First-principles data

HoPdBi [F-43m]
functional: r2SCAN meta-GGA
R at λ = 450 nm: 47 %
R at λ = 550 nm: 48 %
R at λ = 633 nm: 46 %
R at λ = 650 nm: 46 %

Sc2RhPt [Fm-3m]
functional: r2SCAN meta-GGA
R at λ = 450 nm: 27 %
R at λ = 550 nm: 42 %
R at λ = 633 nm: 63 %
R at λ = 650 nm: 65 %

SrIr2Ga5 [Immm]
functional: r2SCAN meta-GGA
R at λ = 450 nm: 55 %
R at λ = 550 nm: 54 %
R at λ = 633 nm: 53 %
R at λ = 650 nm: 53 %

La3Ni2Zn7 [R-3m]
functional: r2SCAN meta-GGA
R at λ = 450 nm: 60 %
R at λ = 550 nm: 64 %
R at λ = 633 nm: 62 %
R at λ = 650 nm: 62 %

Mg5Zn [P4/mmm]
functional: r2SCAN meta-GGA
R at λ = 450 nm: 91 %
R at λ = 550 nm: 91 %
R at λ = 633 nm: 91 %
R at λ = 650 nm: 91 %

TiNbGe [P-62m]
functional: r2SCAN meta-GGA
R at λ = 450 nm: 41 %
R at λ = 550 nm: 62 %
R at λ = 633 nm: 63 %
R at λ = 650 nm: 63 %

CaMg2Au2Zn2 [R-3m]
functional: r2SCAN meta-GGA
R at λ = 450 nm: 49 %
R at λ = 550 nm: 75 %
R at λ = 633 nm: 77 %
R at λ = 650 nm: 78 %

Hf6Zn6O [Fd-3m]
functional: r2SCAN meta-GGA
R at λ = 450 nm: 51 %
R at λ = 550 nm: 51 %
R at λ = 633 nm: 53 %
R at λ = 650 nm: 52 %

CaAgIn4 [Cmcm]
functional: r2SCAN meta-GGA
R at λ = 450 nm: 70 %
R at λ = 550 nm: 73 %
R at λ = 633 nm: 73 %
R at λ = 650 nm: 73 %

cubic SrTaO3
functional: r2SCAN meta-GGA
R at λ = 450 nm: 5 %
R at λ = 550 nm: 24 %
R at λ = 633 nm: 75 %
R at λ = 650 nm: 83 %

ZrAg2Zn [F-43m]
functional: r2SCAN meta-GGA
R at λ = 450 nm: 47 %
R at λ = 550 nm: 48 %
R at λ = 633 nm: 45 %
R at λ = 650 nm: 46 %

Cu2MgTe3 [P21/m]
functional: r2SCAN+rVV10
R at λ = 450 nm: 28 %
R at λ = 550 nm: 42 %
R at λ = 633 nm: 46 %
R at λ = 650 nm: 46 %

SrPdPtP [Imm2]
functional: r2SCAN meta-GGA
R at λ = 450 nm: 46 %
R at λ = 550 nm: 41 %
R at λ = 633 nm: 41 %
R at λ = 650 nm: 42 %

NiPdSe [Pnma]
functional: r2SCAN meta-GGA
R at λ = 450 nm: 45 %
R at λ = 550 nm: 52 %
R at λ = 633 nm: 57 %
R at λ = 650 nm: 58 %

Hf6AlP2 [P-62m]
functional: r2SCAN meta-GGA
R at λ = 450 nm: 47 %
R at λ = 550 nm: 60 %
R at λ = 633 nm: 61 %
R at λ = 650 nm: 62 %

Cu5Te2S2 [C2/m]
functional: r2SCAN meta-GGA
R at λ = 450 nm: 26 %
R at λ = 550 nm: 31 %
R at λ = 633 nm: 36 %
R at λ = 650 nm: 36 %

La4Pt2Ag5 [P2/m]
functional: r2SCAN meta-GGA
R at λ = 450 nm: 41 %
R at λ = 550 nm: 47 %
R at λ = 633 nm: 56 %
R at λ = 650 nm: 57 %

Sc6As3PS2 [C2/m]
functional: r2SCAN meta-GGA
R at λ = 450 nm: 35 %
R at λ = 550 nm: 34 %
R at λ = 633 nm: 32 %
R at λ = 650 nm: 31 %

InGa6Sn [Amm2]
functional: r2SCAN meta-GGA
R at λ = 450 nm: 87 %
R at λ = 550 nm: 84 %
R at λ = 633 nm: 84 %
R at λ = 650 nm: 84 %

SrCu2Sb2 [I4/mmm]
functional: r2SCAN meta-GGA
R at λ = 450 nm: 46 %
R at λ = 550 nm: 48 %
R at λ = 633 nm: 48 %
R at λ = 650 nm: 48 %

Ba4Pd2Bi5 [P2/m]
functional: r2SCAN+rVV10
R at λ = 450 nm: 47 %
R at λ = 550 nm: 44 %
R at λ = 633 nm: 46 %
R at λ = 650 nm: 46 %

VCr2Si [P42/mmc]
functional: r2SCAN meta-GGA
R at λ = 450 nm: 64 %
R at λ = 550 nm: 63 %
R at λ = 633 nm: 64 %
R at λ = 650 nm: 64 %

Ga8Al3 [C2/m]
functional: r2SCAN meta-GGA
R at λ = 450 nm: 95 %
R at λ = 550 nm: 94 %
R at λ = 633 nm: 94 %
R at λ = 650 nm: 94 %

Li3AmP2 [P-3m1]
functional: r2SCAN meta-GGA
R at λ = 450 nm: 27 %
R at λ = 550 nm: 23 %
R at λ = 633 nm: 24 %
R at λ = 650 nm: 24 %

Y3Al [Pm-3m]
functional: r2SCAN meta-GGA
R at λ = 450 nm: 45 %
R at λ = 550 nm: 55 %
R at λ = 633 nm: 65 %
R at λ = 650 nm: 67 %

PdCu4Zn4 [I4/mmm]
functional: r2SCAN meta-GGA
R at λ = 450 nm: 46 %
R at λ = 550 nm: 70 %
R at λ = 633 nm: 85 %
R at λ = 650 nm: 87 %

Sc4AsSeS2 [P2/m]
functional: r2SCAN meta-GGA
R at λ = 450 nm: 23 %
R at λ = 550 nm: 20 %
R at λ = 633 nm: 27 %
R at λ = 650 nm: 30 %

NbWCrMn [F-43m]
functional: r2SCAN meta-GGA
R at λ = 450 nm: 61 %
R at λ = 550 nm: 62 %
R at λ = 633 nm: 65 %
R at λ = 650 nm: 66 %

Ag10In6Ga [P-31m]
functional: r2SCAN meta-GGA
R at λ = 450 nm: 76 %
R at λ = 550 nm: 78 %
R at λ = 633 nm: 78 %
R at λ = 650 nm: 77 %

ZrTi2C2 [R-3m]
functional: r2SCAN meta-GGA
R at λ = 450 nm: 41 %
R at λ = 550 nm: 43 %
R at λ = 633 nm: 44 %
R at λ = 650 nm: 44 %

La3Ni2Si7 [Cmmm]
functional: r2SCAN meta-GGA
R at λ = 450 nm: 53 %
R at λ = 550 nm: 57 %
R at λ = 633 nm: 59 %
R at λ = 650 nm: 60 %

Pd2Pt3Al3 [Immm]
functional: r2SCAN meta-GGA
R at λ = 450 nm: 51 %
R at λ = 550 nm: 59 %
R at λ = 633 nm: 63 %
R at λ = 650 nm: 63 %